First-principles data

Formula  Symmetry  Case  Method  Remark  DOS within ~0.4 eV of EF [states/eV per atom]
monoclinic NbW2CN2  Cm  Ta atom occupying a Nb lattice site (Ta_Nb), dopant: Ta, 25%  optB88-vdW  -  0.281
orthorhombic ordered Ta0.75Nb0.25C  Cmmm  neutral Ta vacancy (V_Ta) (site 1 of 2), 32-atom simulation cell  DFT (PBE)  -  0.318
hexagonal Ca2Sc2CP2  P-6m2  Ge atom occupying a P lattice site (Ge_P), dopant: Ge, 12.5%  DFT-LDA  -  0.372
hexagonal HfSTe  P-6m2  neutral Te vacancy (V_Te), 24-atom simulation cell  DFT-LDA  -  0.574
trigonal hafnium(IV) telluride  P-3m1  P atom occupying a Te lattice site (P_Te), 1-in-18 replacement  PBE+D3(BJ)  -  0.264
tetragonal InLiO  P4/mmm  Mg atom occupying a Li lattice site (Mg_Li), 25% Mg-doped, at a (001) biaxial strain of -1.5% (ordered structure's axes)  DFT-LDA  -  0.146
monoclinic Nb2CN  Pm  B atom occupying a C lattice site (B_C) (site 1 of 4), dopant: B, 25%  r2SCAN+rVV10  -  0.327
trigonal Ti4Al2CN  P-3m1  Si atom occupying an Al lattice site (Si_Al), 1-in-8 replacement  optB88-vdW  -  0.422
cubic NiCuSi  F-43m  -  r2SCAN meta-GGA  -  0.453
trigonal Si5C  P3m1  N atom occupying a C lattice site (N_C), 1-in-4 replacement  GFN1-xTB (tight binding)  -  0.164
TiOBr  Pmmn  -  WC  -  0.534
β-elemental tin  I4_1/amd  Pb at a substitutional site (Pb_Sn), dopant: Pb, 6.25%  r2SCAN meta-GGA  -  0.453
rock-salt zirconium(IV) carbide  Fm-3m  -  DFT-LDA  -  0.156
orthorhombic RhIrO4  Pmn2_1  N atom occupying an O lattice site (N_O) (next to 3 Rh), dopant: N, 12.5%  r2SCAN meta-GGA  -  0.413
NbWSe2Te2  P3m1  Mo substituting for W, 1 in 4  r2SCAN meta-GGA  doubtful  0.427
PbSiCSn  Cm  -  DFT (PBE)  doubtful  0.332